[DFT-r2SCAN] Ba₂Sn (Pnma): B_0 = 22 GPa
[r²SCAN+rVV10] Sb₂SiSe₅ (P-1): E_f = -0.33 eV per atom
[DFT-PBEsol] TaW2Mn4B4 (I4/mmm) (remark: the magnetic order is undecided): largest atom-resolved magnetic moment = 1.10 Bohr magnetons, magnetization = 0.00 T, absolute spin polarisation at the Fermi level = 0.00 %, energy gain of the FM state over the most stable alternative spin configuration = -4 meV per magnetic atom
[DFT-r2SCAN] Li6BeI8 (Fm-3m), (211) surface (remark: perhaps lowered by a distortion): surface energy γ = 0.07 J/m^2
[DFT-r2SCAN] GdFe₃Be₂ (P6/mmm): elastic shear modulus = 65 GPa, tensile modulus = 163 GPa
[DFT-HSE06] Cs5GeO3(NH)(NH2) (P1): calculated band gap = 3.34 eV
[DFT-HSE06] RbBe(BF₄)F₂ (Pm): calculated direct gap E_g^dir = 9.15 eV
[r²SCAN+U] LiFe₃Mo₂O₈ (C2/m): elastic shear modulus = 59 GPa, tensile modulus = 160 GPa
[DFT-r2SCAN] K₂RuTaO₆ (Fm-3m): E_f = -2.16 eV per atom
[r²SCAN+rVV10] BiAuO(SO4) (C2/m): total magnetic moment per atom = 0.00 μB/atom
[DFT-r2SCAN] FeNiGe (Cmcm): total magnetic moment per atom = 0.00 μB/atom
[DFT-HSE06] AsTeCl (R3m): calculated direct gap E_g^dir = 1.79 eV
[r²SCAN+rVV10] AgAu(OH)₂ (C2): volume = 11.8 Å^3/atom
[DFT-r2SCAN] Ti₄Ru₃Cu₃ (P4/mmm): E_f = -0.49 eV per atom
[r²SCAN+rVV10] V₂MoS₆ (P6₃/mmc), ISPIN = 1: volume = 17.5 Å^3/atom
[r²SCAN+rVV10] RuTaO₅ (P-1): volume = 11.1 Å^3/atom
[DFT-HSE06] Mg₂Sc₃TiS₈ (R-3m): volume = 21.2 Å^3/atom
[r²SCAN+U] KCuNiF₆ (Pnma): B_0 = 33 GPa
[DFT-r2SCAN] Y2RuO5 (Pnma): calculated band gap = 0.67 eV
[DFT-r2SCAN] W₃Co₂Al (P2) (remark: the magnetic order is undecided): total magnetic moment per atom = 0.36 μB/atom
[SCAN] rock-salt barium monosulfide: theoretical density = 4.26 g cm⁻³; vs experimental value: density = 4.25 g/cm³
[DFT-r2SCAN] Tc₃Mn₄Os (Pm), (100) surface plane: surface energy γ = 2.41 J/m^2
[DFT-r2SCAN] Sr₂Zn₂(SO₄)₃S (P-1), ISPIN = 1: E_f = -1.97 eV per atom
[DFT-HSE06] monoclinic chromous sulfide: calculated band gap = 1.99 eV
[DFT-r2SCAN] Zr₂TiN₄ (Pbam): theoretical density = 6.02 g cm⁻³, ΔE vs. competing phases = 49 meV atom⁻¹, cohesion energy = 6.76 eV per atom
[r²SCAN+U+rVV10] BaFe₂O₃(OH)₂·9H₂O (P-1): volume = 8.7 Å^3/atom
[DFT-r2SCAN] TiTa₇Fe₄Ir₆Sn₈ (P-42₁m): largest atom-resolved magnetic moment = 2.24 Bohr magnetons, magnetization = 0.00 T, absolute spin polarisation at the Fermi level = 0.00 %, energy gain of the FM state over the most stable alternative spin configuration = -95 meV per magnetic atom
[r²SCAN+U] Mg3VO4 (Pm-3m): elastic shear modulus = 128 GPa, tensile modulus = 307 GPa
[DFT-r2SCAN] Sr9LaNi5O20 (Cmmm) (remark: the magnetic order is undecided): total magnetic moment per atom = 0.03 μB/atom
[DFT-r2SCAN] SrNb (P-3m1): volume = 39.4 Å^3/atom
[DFT-r2SCAN] ScIn2N3 (Pnma), no spin: theoretical density = 6.36 g cm⁻³, cohesion energy = 4.39 eV per atom
[AFQMC on cohesion (against r²SCAN)] yttrium orthoniobate (I4₁/amd): AFQMC correction to E_coh = 0.08 eV per atom